GePb₃C₃Sn (space group R3m) by PET-OMAD-S (machine-learned potential) => volume per atom 20.4 Å3/atom